DFT results

transition-state theory on optB88-vdW//r2SCAN+rVV10 gives the reaction RuCpEt(CO)2 → Ru(C5H5)Et(CO)* + CO* (RuCpEt(CO)2 = dicarbonyl(cyclopentadienyl)(ethyl)ruthenium) on clean W(110) surface (cell footprint 1.13 nm², gas pressure set to 10 Pa) (remark: r2SCAN+rVV10 missed its lab check on sticking probabilities; a higher saddle may lie on the way; an unconfirmed saddle; with estimated vibrations) a log10[k(250 °C)/s⁻¹] for the adsorbed precursor state reacting of 12.6.
transition-state theory on rev-vdW-DF2//r2SCAN+rVV10 gives the reaction [C2H3O2]* + MoO2Cl2 → Cl* + [C2H3O2]MoO2Cl* at a full inhibitor layer of acetic acid (bound by AcOH → C2H3O2* + ½ H2; 6.8 per nm²), less one molecule per cell, on clean Co(0001) surface (cell footprint 1.47 nm², gas pressure set to 10 Pa) (remark: not checked against measurements; a lower path may exist; from a constrained structure, not a true saddle; the top may be a constrained point on the way into the layer; with estimated vibrations) a log10[k(400 °C)/s⁻¹] for the adsorbed precursor state reacting of 8.1.
transition-state theory on ωB97M-V//r2SCAN+rVV10 gives the reaction O-[C4H12NSi]* + HfCl4 → O-HfCl3* + [C4H12NSi]Cl at a full inhibitor layer of bis(dimethylamino)dimethylsilane (bound by SiMe2(NMe2)2 + H* → SiC4H12N* + C2H7N; 3.1 per nm²) on amorphous Ta2O5 surface bearing 4.7 OH groups per nm² (cell footprint 1.27 nm², gas pressure set to 10 Pa) (remark: not checked against measurements; one patch of a glass that a learned potential made; the slab has a lower form; with estimated vibrations) a log10[k(250 °C)/s⁻¹] for the adsorbed precursor state reacting of -1.6.
transition-state theory on ωB97M-V//r2SCAN+rVV10 gives the reaction O-[C3H9Si]* + AlEt3 → O-AlEt2* + [C3H9Si]Et (AlEt3 = triethylaluminium) at a full inhibitor layer of (dimethylamino)trimethylsilane (bound by SiMe3(NMe2) + H* → SiC3H9* + C2H7N; 0.7 per nm²) on methyl-terminated amorphous SiO2 with residual OH (2.8 Si-CH3 and 1.4 OH per nm²), a model of SiOCH (cell footprint 1.45 nm², gas pressure set to 10 Pa) (remark: not checked against measurements; one patch of a glass that a learned potential made; the slab may have a lower form; with estimated vibrations) a log10[k(250 °C)/s⁻¹] for the adsorbed precursor state reacting of -5.3.
transition-state theory on ωB97M-V//r2SCAN+rVV10 predicts that the reaction O-[C4H12NSi]* + HfCp(OMe)3 → O-Hf(C5H5)(OMe)2* + [C4H12NSi]OMe (HfCp(OMe)3 = (cyclopentadienyl)trimethoxohafnium) at a full inhibitor layer of bis(dimethylamino)dimethylsilane (bound by SiMe2(NMe2)2 + H* → SiC4H12N* + C2H7N; 1.7 per nm²), less one molecule per cell, on amorphous HfO2 surface bearing 6.7 OH groups per nm² (cell footprint 1.19 nm², gas pressure set to 10 Pa) (remark: not checked against measurements; one patch of a glass that a learned potential made; with estimated vibrations) has a log10[k(250 °C)/s⁻¹] for the adsorbed precursor state reacting of -5.3.
transition-state theory on rev-vdW-DF2//r2SCAN+rVV10 predicts that the reaction [C5HF6O2]* + MoCl5 → Cl* + [C5HF6O2]MoCl4* at a full inhibitor layer of hexafluoroacetylacetone (enol) (bound by Hhfac + OH* → C5HO2F6* + H2O; 2.7 per nm²) on amorphous Al2O3 surface bearing 7.2 OH groups per nm² (cell footprint 1.11 nm², gas pressure set to 10 Pa) (remark: not checked against measurements; from a constrained structure, not a true saddle; one patch of a glass that a learned potential made; the slab has a lower form; with estimated vibrations) has a log10[k(400 °C)/s⁻¹] for the adsorbed precursor state reacting of -17.0.
transition-state theory on optB88-vdW//r2SCAN+rVV10 predicts that the reaction [C4H9S]* + HfCp(OMe)3 → OMe* + [C4H9S]Hf(C5H5)(OMe)2 (HfCp(OMe)3 = (cyclopentadienyl)trimethoxohafnium) at a full inhibitor layer of butanethiol (bound by BuSH → C4H9S* + ½ H2; 5.7 per nm²) on clean Ru(0001) surface (cell footprint 1.57 nm², gas pressure set to 10 Pa) (remark: not checked against measurements; from a constrained structure, not a true saddle; with estimated vibrations) has a log10[k(250 °C)/s⁻¹] for the adsorbed precursor state reacting of -56.0.
transition-state theory on rev-vdW-DF2//r2SCAN+rVV10 predicts that the reaction Ru(EtCp)(dmpd) → Ru(EtCp)* + dmpd* (Ru(EtCp)(dmpd) = (2,4-dimethylpentadienyl)(ethylcyclopentadienyl)ruthenium) at a full inhibitor layer of butylphosphonic acid (bound by BuPO3H2 → PC4H10O3* + ½ H2; 5.6 per nm²) on TiN (100), bare (cell footprint 1.78 nm², gas pressure set to 10 Pa) (remark: not checked against measurements; a structure isn't fully relaxed; a surface atom is drawn up, over an unknown barrier; from a constrained structure, not a true saddle; its electronic state is in doubt; with estimated vibrations) has a log10[k(250 °C)/s⁻¹] for the adsorbed precursor state reacting of -94.6.
transition-state theory on optB88-vdW//r2SCAN+rVV10 gives the reaction Hf(NMe2)4 → Hf(NMe2)3* + NMe2* (Hf(NMe2)4 = tetrakis(dimethylamido)hafnium) at a full inhibitor layer of butylphosphonic acid (bound by BuPO3H2 → PC4H10O3* + ½ H2; 5.9 per nm²) on clean Mo(110) surface (cell footprint 1.54 nm², gas pressure set to 10 Pa) (remark: not checked against measurements; a structure isn't fully relaxed; a surface atom is drawn up, over an unknown barrier; an inhibitor lifts off the surface, over an unknown barrier; from a constrained structure, not a true saddle; includes a rearrangement of the surface; its electronic state is in doubt; the inhibitors move aside, over an unknown barrier; the top may be a constrained point on the way into the layer; with estimated vibrations) a log10[k(250 °C)/s⁻¹] for the adsorbed precursor state reacting of -48.9.
transition-state theory on HSE06-D3(BJ)//r2SCAN+rVV10 gives the reaction MoO2Cl2 → MoO2Cl* + Cl* at a full inhibitor layer of aniline (bound by aniline + OH* → C6H6N* + H2O; 4.3 per nm²) on amorphous InGaZnO4 surface bearing 6.9 OH groups per nm² (cell footprint 1.16 nm², gas pressure set to 10 Pa) (remark: not checked against measurements; an unconfirmed saddle; one patch of a glass that a learned potential made; the slab has a lower form; with estimated vibrations) a log10[k(400 °C)/s⁻¹] for the adsorbed precursor state reacting of 7.3.
transition-state theory on HSE06-D3(BJ)//r2SCAN+rVV10 predicts that the reaction MoCl5 → MoCl4* + Cl* at a full inhibitor layer of butylphosphonic acid (bound by BuPO3H2 + OH* → PC4H10O3* + H2O; 4.5 per nm²), less one molecule per cell, on hydroxylated m-ZrO2(-111) with 4.5 × 10¹⁴ bridging OH/cm² (cell footprint 1.33 nm², gas pressure set to 10 Pa) (remark: not checked against measurements; an unconfirmed saddle; the reference layer relaxed to a lower form; with estimated vibrations) has a log10[k(400 °C)/s⁻¹] for the adsorbed precursor state reacting of 2.1.
transition-state theory on rev-vdW-DF2//r2SCAN+rVV10 predicts that the reaction OH* + H2 → H* + H2O on OH-terminated wz-CoO(0001), 5.7 bridge-bonded OH per nm², a model for cobalt's native oxide (cell footprint 1.40 nm², gas pressure set to 10 Pa) (remark: r2SCAN+rVV10 missed its lab check on barriers; this method nearly closes the oxide's gap; with estimated vibrations) has a log10[k(250 °C)/s⁻¹] for the adsorbed precursor state reacting of 8.5.